PBEsol on HSE06 geometries gives the Ca–Mn complex (Ca_Ga–Mn_Ga) in GaN (gallium mononitride) (charge +1, spin 1, about Cs symmetry, nucleus: Ga with 4 N at 1.92 to 2.02 Å, 3.17 Å from the atom with the most spin, mean of 2 alike) (remark: the isotropic part lacks core polarization) an isotropic ⁶⁹Ga hyperfine coupling a of 26.7 MHz and an axial ⁶⁹Ga hyperfine coupling b (A∥ = a + 2b) of 2.46 MHz.
PBEsol on HSE06 geometries predicts that Fe on Ga's site next to Ge on Ga's site in β-Ga2O3 [C2/m] (charge +1, spin 5/2, on the Ga site with 4 O at a mean 1.84 Å and the Ga site with 6 O at a mean 2.00 Å, about C1 symmetry, nucleus: Ga with 4 O at 1.83 to 1.86 Å, 3.28 Å from the atom with the most spin) (remark: the isotropic part lacks core polarization) has an isotropic ⁶⁹Ga hyperfine coupling a of 9.23 MHz and an axial ⁶⁹Ga hyperfine coupling b (A∥ = a + 2b) of 0.99 MHz.